Simulation summary

Calculations on Sn2Ge3S2Te3 (Cm) (+0.5% uniaxial deformation along [100]) with DFT (PBEsol) yield a calculated lowest direct bandgap of 0.308 eV.
With MACE-MPA-0+D3(BJ) (machine-learned potential), we obtain for MgAsSe3 (R-3) a B_0 of 27 GPa.
With HSE06 hybrid DFT, we obtain for VHfTaO6 (P42nm) a max. atomic spin moment m_s of 1.668 μ_B.
With PET-OMat-S (machine-learned potential), we obtain for InGa3P3Sb (P3m1) a frequency of the lowest Γ-point optical mode (negative values denote imaginary frequencies) of 33.82 cm⁻¹.
With SevenNet-0+D3(BJ) (machine-learned potential), we obtain for Cd4MgS3Te2 (R3m) a Voigt–Reuss–Hill shear modulus of 11.10 GPa, a Hill Young's modulus E_H of 30.91 GPa, a C11 of 64.57 GPa, a C12 of 38.36 GPa, a C13 of 36.97 GPa and a C33 of 77.76 GPa.
Calculations on Al3As2Sb (P31m) (in the unit cell of Ga3As2Sb) with r²SCAN0 yield a calculated energy gap of 2.57 eV.
Calculations on HfMnAu4 (P4/mmm) (P = 4 GPa) with MS-B86bl yield a N(E) within ~0.2 eV of E_F of 0.355 states/eV per atom, a spin polarization near the Fermi level of 19.47 % and a max. atomic spin moment m_s of 4.097 μ_B.
Calculations on Hf2SnS5Se (P3m1) with rVV10 yield a C13 of 12.43 GPa, a C33 of 39.26 GPa, a C44 of 9.70 GPa and a polycrystalline Poisson's ratio ν (Hill average) of 0.246.
With MS1, we obtain for RbZnP (P-6m2) a volume of 26.6 Å^3/atom.
With PBEsol+D3, we obtain for In2TeS (P1) a calculated energy gap of 0.71 eV.
With DFT-LDA, we obtain for CdMgSe2 (Pmc21) a formation enthalpy of -0.89 eV per atom.
Calculations on Pt2CuAl2 (P3m1) (in the unit cell of Ni2CuAl2) with HSE06 hybrid DFT yield a calculated energy gap of 0.00 eV.
Calculations on MgBeZn4S6 (P3m1) (in the unit cell of MgBeZn4Se6) with revM06 yield a calculated lowest direct bandgap of 4.489 eV.
With r2SCAN meta-GGA, we obtain for LuAgSSe (R-3m) (+3% (11-20) biaxial strain) a low-frequency dielectric constant of 24.2.
With HSE06 hybrid DFT, we obtain for InAl5AsSb5 (P3m1) a volume of 29.2 Å^3/atom.
With r2SCAN meta-GGA, we obtain for Be3ZnSe4 (P-43m) (+1.5% (110) biaxial strain) a mass per unit volume of 4.465 g/cm3, a ⟨d_NN⟩ of 2.284 angstrom, a shortest bond length from Be to its first coordination sphere of 2.265 angstrom, a distance from Be to its farthest first-shell neighbor of 2.289 angstrom and an out-of-plane strain ε_⊥ for the (110) orientation of -0.774 %.